DFT results

We ran LDA on In5GaN6 (Cm, monoclinic) (-0.8% uniaxial strain along [001]) and found that its E(ε) − E(0) is 0.493 meV per atom and its uniaxial normal stress (compression negative) is -1.198 GPa.

When TiNb2N3 (I4/mmm) is calculated with WC, the density of states within about 0.2 eV of the Fermi energy is 0.466 states/eV per atom.

We ran LDA on Ge2SbGaSe5 (P3m1, trigonal) (remark: doubtful: the gap is so narrow that the bands may be crossed or inverted) and found that its calculated minimum direct band gap is 0.387 eV.

We ran PBEsol on Cs3Bi7Se12 (Cm, monoclinic) (+2% uniaxial strain along [100]) and found that its electron effective mass m* is 0.21 m0.

When Na14MnNiO9 (P3, trigonal) is calculated with r²SCAN, the magnetic moment per atom is 0.3 μB per atom.

When Ge2SiN4 (Imma, orthorhombic) is calculated with PBE, the mean atomic volume is 10 Å3/atom.

When HfSiC2 (P63mc, hexagonal) (+0.5% biaxial strain in the (0001) plane) is calculated with HSE06@PBE, the calculated band-gap energy is 1.9 eV.

When Co2Cu2InGa (P-6m2, hexagonal) is calculated with LDA, the electronic DOS g(EF) is 0.763 states/eV per atom, the near-EF spin polarization is -42.05 % and the max. atomic spin moment ms is 0.946 μ_B.

When Gd2Co5Si8 (P-3m1, trigonal) is calculated with PBE+U, the mean atomic volume is 14 Å3/atom.

We ran rSCAN on K2CO3 (P21/c) and found that its calculated minimum direct band gap is 4.532 eV.

When Bi2O2Te (I4/mmm, tetragonal) is calculated with LDA, the density of states within about 0.2 eV of the Fermi energy is 0.044 states/eV per atom.

When an isolated sheet of Sn2GeMgO4 (+1.6% uniaxial strain along a shortest lattice vector) is calculated with PBEsol, the calculated band-gap energy is 2.5 eV.

When Bi4Te3SSe2 (Pm) (-1% uniaxial strain along [001]) is calculated with GFN1-xTB (tight binding), the mean atomic volume is 27 Å3/atom.

When ordered Sn0.5Si0.5O2 (Pc, monoclinic) is calculated with r²SCAN, the minimum distance from O to its nearest neighbors is 1.623 Å and the d_max from O to its first coordination shell is 1.629 Å.

When TiNiTl (P-62m, hexagonal) is calculated with LDA (remark: doubtful: it includes the strain energy of another functional's geometry), the formation enthalpy is -0.1 eV/atom.

We ran PBEsol on InSbSeTe2 (Cm, monoclinic) and found that its average of the 6 shortest interatomic distances from the In site is 3.023 Å.